Computed values

1. Fe2Sb3 in R-3c, (10-11) surface, 7.8 Å film: AM05 work function 4.33 eV
2. LaZnAl in Imm2, neutral vacancy on the La sublattice (site 1 of 2), 24-atom cell, from the pure elements: r2SCAN+D3(BJ)-ATM defect formation energy 2.76 eV
3. Ta9Co2S6 in P-62m: r2SCAN meta-GGA lattice constant a 10.22 Å, lattice constant c 3.344 Å
4. Y₄ZnAl₃ in P4/mmm, (110)-oriented surface, 7.5 Å film: DFT (PBEsol) surface energy 1.27 J/m2
5. perovskite LaVO₃ in Pnma, P incorporated on the O sublattice (5-fold site), 1 in 24: CAM-B3LYP (remark: not the ground state) net spin moment of the cell 15 μB, largest spin moment on one atom 1.640 μB
6. Pd7ZnAs2Te2 in C2/m, In substituting for Pd (6-fold site), 1 in 28: r2SCAN meta-GGA density of states within about 0.4 eV of the Fermi level 0.409 states/eV per atom
7. CsRbCd₂SbAs in P1: DFT-LDA density of states within about 0.4 eV of the Fermi level 0.105 states/eV per atom
8. alpha-cristobalite SiO₂ in P4₁2₁2, Pd incorporated on the Si sublattice, 1 in 8: r2SCAN meta-GGA net spin moment of the cell 2 μB, largest spin moment on one atom 0.720 μB
9. Ca₈Mg₂Rh in C2/m: PET-MAD-S 1.6 (machine-learned potential) volume 33.7 Å³/atom
10. Au₂Ag in Cmcm, (100)-oriented surface, 8.2 Å film: r2SCAN+D3(BJ) surface energy 1.44 J/m2
11. La₃Y₂Sn₃ in P6₃/mcm, Bi incorporated on the Sn sublattice, 1 in 12: DFT-LDA (remark: doubtful: it includes the strain energy of another functional's geometry) substitution energy -0.39 eV
12. Pd₈CuGe₂ in Immm, (001)-oriented surface, 5.7 Å film: SOGGA density of states within about 0.2 eV of the Fermi level 0.981 states/eV per atom
13. AgAl₇ in Fm3̄m, Cd incorporated on the Ag sublattice, 1 in 4: HSE06 hybrid DFT (remark: doubtful: it includes the strain energy of another functional's geometry) substitution energy 0.41 eV
14. IrCoCu₂Al₆ in P3m1, neutral vacancy on the Co sublattice, 40-atom cell, from the pure elements: DFT-LDA (remark: doubtful: it includes the strain energy of another functional's geometry) defect formation energy 1.97 eV
15. orthorhombic CaVO3 in Pnma, Bi substituting for Ca, 1 in 8: r2SCAN meta-GGA substitution energy 4.74 eV
16. LaSbP₂ in Cm, (010)-oriented surface, 15.9 Å film: HSE06 hybrid DFT ionization energy 4.54 eV
17. Ge₆STe₅ in Pm: HSE06 hybrid DFT calculated widest gap near the Fermi level 0.481 eV, calculated gap between filled and empty levels 0.481 eV
18. K₃YCl₆ in R3̄: TM volume 31.6 Å³/atom
19. Be2ZnTe3 in Cc, (010) surface, 12.2 Å film: DFT-LDA ionization energy 5.45 eV
20. Mo₅Se₈Te₂, neutral vacancy on the Te sublattice (site 2 of 2) in a sheet, 30-atom cell: DFT-LDA (remark: doubtful) electron affinity 4.51 eV
21. Ni₃AsS, (010)-oriented film, about 13 Å thick (on the ordered crystal's own axes), with O for the outermost S: HSE06 hybrid DFT calculated band gap 0.00 eV
22. Ca₂AlTaO₆ in P2₁/c, F incorporated on the O sublattice (site 1 of 3), 1 in 24: HSE06 hybrid DFT substitution energy 1.41 eV
23. BaCaAu₁₀ in Pmmm, neutral vacancy on the Au sublattice (site 2 of 5), 24-atom cell: DFT-LDA density of states within about 0.4 eV of the Fermi level 0.359 states/eV per atom
24. MgIrZn in Imma, Au substituting for Ir, 25% Au: HSE06 hybrid DFT density of states within about 0.4 eV of the Fermi level 0.313 states/eV per atom